Simulation summary

[PBEsol] Ag2ZrWO6 (space group R-3, rhombohedral): theoretical VBM–CBM gap = 1.33 eV